Sc4AsS4 (space group C2/m) | PET-OMAD-S (machine-learned potential) | mean atomic volume: 19.7 Å³ per atom
Zn4AlGaO7 (space group P63/mmc, hexagonal), +1.5% (0001) biaxial strain | GGA-PBEsol | mean atomic volume: 11.2 Å³ per atom
CuAl2PS2 (space group I-4m2, tetragonal) | GGA-PBEsol | mean atomic volume: 18.8 Å³ per atom
Na2PdS2 (space group Cmc21) | GGA-PBEsol | mean atomic volume: 19.7 Å³ per atom